Simulation summary

PBEsol at r2SCAN's lattice run on beta-silicon nitride, N_i center, charge 0, C1 but nearly Cs symmetry, local vibrational mode: the 2nd highest of 2, an asymmetric Si-N-Si stretch, in a phonon gap (remark: its lab check passed, but had no case like this) finished: harmonic vibrational wavenumber = 815 1/cm
rev-vdW-DF2 run on hydroxylated monoclinic HfO2(-111) with terminal and bridging OH densities of 2.3 and 2.3 nm⁻² respectively, band of the rock of CH3 bonded to O (6 modes per cell) at the reacting site after the step O-H* + Hf(OMe)4 → O-Hf(OMe)3* + MeOH, 1.3 nm² cell (remark: such values missed their lab check in r2SCAN+rVV10; the product may have lower forms) finished: intensity-weighted harmonic frequency ΣI_iω_i/ΣI_i = 1159 1/cm
ωB97X-D3(BJ) run on gaseous SiHFI, name: fluoroiodosilyl radical finished: harmonic wave number ν̃ of vibration 1 of 6 in order of increasing energy = 184 1/cm, harmonic wave number ν̃ of vibration 2 of 6 in order of increasing energy = 393 1/cm, harmonic wave number ν̃ of vibration 3 of 6 in order of increasing energy = 649 1/cm, harmonic wave number ν̃ of vibration 4 of 6 in order of increasing energy = 769 1/cm, harmonic wave number ν̃ of vibration 5 of 6 in order of increasing energy = 881 1/cm, harmonic wave number ν̃ of vibration 6 of 6 in order of increasing energy = 2194 1/cm
RPBE at r2SCAN's lattice run on α-quartz silicon dioxide, H_i-O_i, charge 0, C1 symmetry, local vibrational mode: the highest of 2, mainly a stretch of O-H finished: harmonic vibrational wavenumber = 3468 1/cm
rev-vdW-DF2 run on bare Ru(0001), band of the rock of NH2 bonded to N and Ru (mixed with the twist of NH2 bonded to N and Ru; one mode per cell) at the reacting site after the step N2H4 → NHNH2* + H* (N2H4 dissociates at a bond to H), 1.0 nm² cell (remark: such values missed their lab check in r2SCAN+rVV10; the product may have lower forms) finished: ω_harm = 605 1/cm
DFT-PBEsol run on otherwise H-covered Si(001)-2×1, band of the Ge-H stretch of GeH bonded to Ge and two Si (2 modes per cell) at the reacting site after the step Cl* + H* → HCl(g) (with one atom from each of two neighbouring top atoms that aren't dimerised (GeH-Cl and GeH-H); each site atom also has an outer H), 2.4 nm² cell (remark: the product may have lower forms) finished: intensity-weighted harmonic frequency ΣI_iω_i/ΣI_i = 2013 1/cm
DFT-r2SCAN run on HfZrO4 (space group Pc), C on O's site next to interstitial H, polar orthorhombic phase, Hf and Zr in alternate (001) planes, charge +3, at a 3-fold site of O, C1 symmetry, local vibrational mode: the highest of 5, mainly a stretch of C-H (remark: the structure may be metastable in r2SCAN) finished: harmonic vibrational wavenumber = 3009 1/cm, harmonic LVM frequency ω after D-for-H substitution at the defect = 2200 1/cm, vibrational frequency in the harmonic approximation with the defect's C labelled as ¹³C rather than ¹²C = 3001 1/cm
rev-vdW-DF2 run on 4H-SiC(0001), with one OH on each top Si atom, band of the Si-O stretch of OH bonded to Si (mixed with the motion of the slab's own bonds; the lower in wavenumber of 2 such; 11 modes per cell), 1.0 nm² cell (remark: an idealized termination) finished: intensity-weighted harmonic frequency ΣI_iω_i/ΣI_i = 819 1/cm
DFT-PBEsol run on H-terminated Si0.5Ge0.5(100)-(2×1) (one H per dimer atom), band of the Si-H stretch of SiH bonded to three Ge (one mode per cell) at the reacting site after the step Si-H* + Hf(NMe2)4 → Si-Hf(NMe2)3* + HNMe2, 1.2 nm² cell (remark: one random arrangement of the alloy; the product may have lower forms) finished: ω_harm = 2064 1/cm
ωB97X-D3(BJ) run on gaseous GeO(OH)⁺, singlet, cation of: hydroxooxogermanium finished: harmonic wave number ν̃ of vibration 1 of 6 in order of increasing energy = 186 1/cm, harmonic wave number ν̃ of vibration 2 of 6 in order of increasing energy = 202 1/cm, harmonic wave number ν̃ of vibration 3 of 6 in order of increasing energy = 783 1/cm, harmonic wave number ν̃ of vibration 4 of 6 in order of increasing energy = 892 1/cm, harmonic wave number ν̃ of vibration 5 of 6 in order of increasing energy = 1108 1/cm, harmonic wave number ν̃ of vibration 6 of 6 in order of increasing energy = 3722 1/cm
PBEsol at r2SCAN's lattice run on bixbyite indium(III) oxide, C_O-Ge_In, charge +3, C1 symmetry, local vibrational mode: the 2nd highest of 4, mainly a stretch of O-C (remark: its lab check passed, but had no case like this) finished: harmonic vibrational wavenumber = 1310 1/cm
rev-vdW-DF2 run on GaN(0001), with three Cl for every four top Ga atoms, band of the Ga-Cl stretch of Cl bonded to Ga (mixed with the motion of the slab's own bonds; 3 modes per cell), 1.0 nm² cell (remark: the slab has an unscreened polarization field; less sure, as it couples to atoms that were held) finished: intensity-weighted harmonic frequency ΣI_iω_i/ΣI_i = 389 1/cm
RPBE at r2SCAN's lattice run on corundum (aluminum oxide), C_Al-C_O, charge +3, C1 symmetry, local vibrational mode: the 2nd highest of 4, mainly a stretch of O-C (remark: its lab check passed, but had no case like this; the structure may be metastable in r2SCAN) finished: harmonic vibrational wavenumber = 1091 1/cm
DFT-r2SCAN run on zinc-blende gallium(III) arsenide (space group #216), N_As-H_i, charge +1, C3v symmetry, local vibrational mode: the highest of 4, mainly a stretch of N-H finished: harmonic vibrational wavenumber = 3320 1/cm, harmonic wavenumber for a supercell of 64 lattice sites with single-k-point sampling = 3342 1/cm, harmonic LVM frequency ω after D-for-H substitution at the defect = 2424 1/cm, harmonic wavenumber after ¹⁴N → ¹⁵N isotopic substitution at the defect N atom = 3312 1/cm
DFT-r2SCAN run on diamond (carbon), B_i center, charge +1, Cs but nearly C2v symmetry, local vibrational mode: the 2nd highest of 2 (remark: the structure may be metastable in r2SCAN) finished: harmonic vibrational wavenumber = 1523 1/cm, harmonic wavenumber ν̃ after ¹¹B → ¹⁰B isotope substitution of the defect boron atom = 1556 1/cm, harmonic LVM frequency ω with ¹³C instead of ¹²C at one C neighbor 1.44 Å from the defect B atom = 1503 1/cm
DFT-PBEsol run on fluorinated monoclinic ZrO2(-111), with 18.0 F per nm², band of the antisymmetric Zr-F stretch of F bonded to three Zr (mixed with the Zr-F stretch of F bonded to two Zr; 3 modes per cell), 1.3 nm² cell (remark: such values missed their lab check in r2SCAN+rVV10) finished: intensity-weighted harmonic frequency ΣI_iω_i/ΣI_i = 502 1/cm